{"formula": "V2CrB6", "sg": "P6/mmm", "case": "(10-10) slab, slab thickness = 4.4 Å", "xc": "PBEsol", "D(E) averaged from about 0.2 eV below to about 0.2 eV above EF [states/eV per atom]": 0.390, "largest atomic spin magnetic moment [μB]": 0.000}
{"formula": "Ca2Zn3Al", "sg": "P63/mmc", "case": "(10-10) slab, slab thickness = 4.8 Å", "xc": "LDA", "remark": "doubtful", "D(E) averaged from about 0.2 eV below to about 0.2 eV above EF [states/eV per atom]": 0.800}
{"formula": "Ti5Mn4Co", "sg": "P4/mmm", "case": "(110) slab, slab thickness = 6.2 Å", "xc": "r2SCAN+rVV10", "remark": "doubtful", "D(E) averaged from about 0.2 eV below to about 0.2 eV above EF [states/eV per atom]": 0.962, "spin polarization near the Fermi level [%]": -31.26, "largest atomic spin magnetic moment [μB]": 3.328}
{"formula": "YPd2Sn2", "sg": "P4/nmm", "case": "(100) slab, slab thickness = 8.8 Å", "xc": "rev-vdW-DF2", "D(E) averaged from about 0.2 eV below to about 0.2 eV above EF [states/eV per atom]": 0.574}
{"formula": "MgHf2Ni4Al", "sg": "P-3m1", "case": "(11-20) slab, slab thickness = 10.3 Å", "xc": "PBEsol", "D(E) averaged from about 0.2 eV below to about 0.2 eV above EF [states/eV per atom]": 0.690}
{"formula": "SrMnZrN3", "sg": "P21/m", "case": "(001) slab, slab thickness = 14.6 Å", "xc": "vdW-DF2", "D(E) averaged from about 0.2 eV below to about 0.2 eV above EF [states/eV per atom]": 0.368, "spin polarization near the Fermi level [%]": -0.08, "largest atomic spin magnetic moment [μB]": 1.310}
{"formula": "MgZr", "sg": "P4/nmm", "case": "(101) slab, slab thickness = 8.7 Å", "xc": "rev-vdW-DF2", "D(E) averaged from about 0.2 eV below to about 0.2 eV above EF [states/eV per atom]": 1.070}
{"formula": "YCuBi2", "sg": "P4/nmm", "xc": "r2SCAN+D3(BJ)", "remark": "doubtful", "D(E) averaged from about 0.2 eV below to about 0.2 eV above EF [states/eV per atom]": 0.309}
{"formula": "ScZrIrAg", "sg": "F-43m", "case": "(110) slab, slab thickness = 7.0 Å", "xc": "SG4", "D(E) averaged from about 0.2 eV below to about 0.2 eV above EF [states/eV per atom]": 0.774}
{"formula": "Sn3Se4", "sg": "C2/m", "case": "(001) slab, slab thickness = 18.6 Å", "xc": "HSE06", "D(E) averaged from about 0.2 eV below to about 0.2 eV above EF [states/eV per atom]": 0.296}
{"formula": "Au2SiTe4", "case": "(101)-oriented slab, around 10 Å in thickness, indices relative to the ordered structure's axes", "xc": "PBEsol", "D(E) averaged from about 0.2 eV below to about 0.2 eV above EF [states/eV per atom]": 0.627}
{"formula": "CaPtGe", "sg": "P-62m", "xc": "vdW-DF2", "D(E) averaged from about 0.2 eV below to about 0.2 eV above EF [states/eV per atom]": 0.439}
{"formula": "BaIr2B2", "sg": "I4/mmm", "case": "(101) slab, slab thickness = 3.7 Å", "xc": "r²SCAN", "remark": "doubtful", "D(E) averaged from about 0.2 eV below to about 0.2 eV above EF [states/eV per atom]": 0.524}
{"formula": "HfGeTe", "sg": "P4/nmm", "case": "(100) slab, slab thickness = 5.8 Å", "xc": "PBEsol", "D(E) averaged from about 0.2 eV below to about 0.2 eV above EF [states/eV per atom]": 0.758}
{"formula": "Ni2AuIn4", "case": "(10-11) film, about 7 Å thick (on the ordered crystal's own axes), with Ag for the outermost In", "xc": "HSE06", "D(E) averaged from about 0.2 eV below to about 0.2 eV above EF [states/eV per atom]": 0.395}
{"formula": "Fe2CoGe", "sg": "F-43m", "case": "(110) surface, 8.0 Å film", "xc": "r²SCAN", "D(E) averaged from about 0.2 eV below to about 0.2 eV above EF [states/eV per atom]": 0.670, "spin polarization near the Fermi level [%]": -43.72, "largest atomic spin magnetic moment [μB]": 3.022}
{"formula": "Mn2Fe2Co", "sg": "Fmmm", "case": "(010) surface, 5.9 Å film", "xc": "SOGGA", "remark": "doubtful", "D(E) averaged from about 0.2 eV below to about 0.2 eV above EF [states/eV per atom]": 1.269, "spin polarization near the Fermi level [%]": 10.14, "largest atomic spin magnetic moment [μB]": 2.857}
{"formula": "YFe4As2", "sg": "P42/mnm", "case": "(100) surface, 7.1 Å film", "xc": "HSE06", "D(E) averaged from about 0.2 eV below to about 0.2 eV above EF [states/eV per atom]": 0.311, "spin polarization near the Fermi level [%]": -37.04, "largest atomic spin magnetic moment [μB]": 2.944}
{"formula": "TiTaB3", "sg": "Cmcm", "case": "(001) surface, 10.7 Å film", "xc": "PBEsol", "D(E) averaged from about 0.2 eV below to about 0.2 eV above EF [states/eV per atom]": 0.296}
{"formula": "IrCu3Al6", "case": "(11-20)-oriented slab, approximately 8 Å thick", "xc": "PBEsol", "D(E) averaged from about 0.2 eV below to about 0.2 eV above EF [states/eV per atom]": 0.280}
{"formula": "RuNi2Cu2Al5", "case": "(110)-oriented slab, ca. 8 Å thick, in the ordered crystal's own setting, outermost Al sites occupied by Pt", "xc": "PBEsol", "D(E) averaged from about 0.2 eV below to about 0.2 eV above EF [states/eV per atom]": 0.640}
{"formula": "Ti3MoC4", "sg": "C2/m", "case": "(010) slab, slab thickness = 6.1 Å", "xc": "r²SCAN", "D(E) averaged from about 0.2 eV below to about 0.2 eV above EF [states/eV per atom]": 0.458}
{"formula": "Y6Al2O", "sg": "Fm-3m", "xc": "LDA", "D(E) averaged from about 0.2 eV below to about 0.2 eV above EF [states/eV per atom]": 0.806}
{"formula": "FeIr2", "sg": "C2/m", "case": "(100) slab, slab thickness = 14.0 Å", "xc": "HSE12s", "remark": "not the ground state", "D(E) averaged from about 0.2 eV below to about 0.2 eV above EF [states/eV per atom]": 0.498, "spin polarization near the Fermi level [%]": -13.86, "largest atomic spin magnetic moment [μB]": 3.725}